r2SCAN run on Rb4P2S6·6H2O (P21/c) finished: elastic stiffness constant C44 = 8.7 GPa, elastic stiffness constant C55 = 8.5 GPa, elastic stiffness constant C66 = 8.8 GPa, elastic stiffness constant C15 = -0.5 GPa, elastic stiffness constant C25 = -0.2 GPa, elastic stiffness constant C35 = 1.3 GPa
r2SCAN run on Cu2Se3 (Fdd2) finished: mean atomic volume = 21.2 Å³/atom
r2SCAN run on SmCoGa5 (P4/mmm) finished: R(450 nm) = 60 %, R(550 nm) = 55 %, R(633 nm) = 52 %, R(650 nm) = 52 %
r2SCAN run on Na2PtH8 (C2/m) finished: Bader volume averaged over Na sites = 10.1 Å³, Bader volume averaged over Pt sites = 22.8 Å³, Bader volume averaged over H sites = 8.3 Å³
r2SCAN run on HfRuSn (Pnma) finished: 5p orbital population per Sn atom (occupied states) = 2.9, Sn 5p-band center vs. E_F (occupied states) = -3.55 eV
r2SCAN run on Mn5B6 (Cmmm) finished: computed energy band gap = 0.00 eV
r2SCAN run on SmPtAl (Pnma) (remark: metallic, and in good metals electrons carry most of the heat) finished: electronic contribution to the thermal conductivity at 300 K (Wiedemann–Franz law) = 14 W/m-K, bulk-to-shear modulus ratio = 3.34, longitudinal sound velocity = 3.98 km/s, transverse elastic wave velocity v_t = 1.84 km/s, mean sound velocity v_m = 2.08 km/s, Debye temperature T_D = 226 K, minimum lattice contribution to the thermal conductivity = 0.57 W/m-K
HSE06 run on Co9S8 (Fm-3m) finished: magnitude of the largest Co magnetic moment within atomic spheres = 1.46 μ_B
r2SCAN run on Sc5RuRh4 (P4/mmm) finished: real permittivity ε′ at 633 nm = -5.5, imaginary part of the relative permittivity at 633 nm = 10
r2SCAN run on Li2TiOS2 (P21/c) finished: 3d orbital population per Ti atom (occupied states) = 2.4, titanium 3d band centre (filled states only, valence band top at zero) = -2.91 eV, 2p orbital population per O atom (occupied states) = 4.9, oxygen 2p band centre (filled states only, valence band top at zero) = -4.00 eV, 3p orbital population per S atom (occupied states) = 4.9, sulfur 3p band centre (filled states only, valence band top at zero) = -1.41 eV
r2SCAN+rVV10 run on GeOSe (C2) finished: elastic stiffness constant C46 = 4.7 GPa
r2SCAN run on Mg3Sn4 (R-3m) finished: Fermi-level DOS including spin-orbit effects = 0.42 per eV per atom
r2SCAN+rVV10 run on LuOBr (R-3m) finished: 4p orbital population per Br atom (occupied states) = 5.3, bromine 4p band centre (filled states only, valence band top at zero) = -1.54 eV
r2SCAN run on YbHfP2 (R-3m) finished: interband imaginary permittivity ε″ at 0.5 eV = 31, interband imaginary permittivity ε″ at 0.75 eV = 45, interband imaginary permittivity ε″ at 1 eV = 23, interband imaginary permittivity ε″ at 1.25 eV = 14, interband imaginary permittivity ε″ at 1.5 eV = 9.5, interband imaginary permittivity ε″ at 2 eV = 11
r2SCAN run on Pd5Zn2As (Pbam) finished: R(450 nm) = 52 %, R(550 nm) = 59 %, R(633 nm) = 60 %, R(650 nm) = 61 %
r2SCAN+rVV10 run on BiTe2 (C2/m) finished: 6s orbital population per Bi atom (occupied states) = 2.0, bismuth 6s band centre (filled states only, valence band top at zero) = -11.01 eV, 6p orbital population per Bi atom (occupied states) = 2.6, 5s orbital population per Te atom (occupied states) = 1.9, tellurium 5s band centre (filled states only, valence band top at zero) = -11.01 eV, 5p orbital population per Te atom (occupied states) = 4.3
r2SCAN run on Mg2TcGa3 (R-3m) finished: volume-normalized absorption cross section of a small nanosphere in water (400–700 nm) = 10 μm²/μm³, volume-normalized absorption cross section of a small nanosphere in water (700–1350 nm) = 5.9 μm²/μm³
r2SCAN+rVV10 run on BaLa2S4 (I-42d) finished: electron density-of-states effective mass = 0.77 m₀, effective conduction band density of states (300 K) = 1.7e+19 cm^-3, CB1–CB2 separation = 0.02 eV, effective mass of a hole (m*_h) = 1.2 m₀, hole DOS effective mass = 2.8 m₀, 300 K effective density of valence-band states N_V = 1.2e+20 cm^-3
r2SCAN+rVV10 run on Ba2As2Se5 (P21) finished: bulk-to-shear modulus ratio = 1.84, longitudinal sound velocity = 3.15 km/s, transverse elastic wave velocity v_t = 1.76 km/s, mean sound velocity v_m = 1.96 km/s, Debye temperature T_D = 190 K, minimum lattice contribution to the thermal conductivity = 0.39 W/m-K
r2SCAN run on BaMn2P2 (I4/mmm) finished: nearest-neighbour bond length d(Mn–P) = 2.44 Å, nearest-neighbour bond length d(Ba–P) = 3.43 Å
r2SCAN run on CuMgF5 (P21/c) finished: electron density-of-states effective mass = 12 m₀, effective conduction band density of states (300 K) = 9.8e+20 cm^-3, gap to the next-higher conduction band in the same spin channel = 0.00 eV, effective mass of a hole (m*_h) = 30 m₀, hole DOS effective mass = 28 m₀, 300 K effective density of valence-band states N_V = 3.8e+21 cm^-3
r2SCAN run on Y2NiGa2 (C2/m) finished: formation energy from the elements = -0.68 eV per atom
r2SCAN run on Cu4Zn5 (I4/mmm) finished: interband imaginary permittivity ε″ at 3 eV = 11, interband imaginary permittivity ε″ at 5 eV = 5.4
r2SCAN+rVV10 run on Cs3Na3CdCl8 (R-3m) finished: formation energy from the elements = -2.04 eV per atom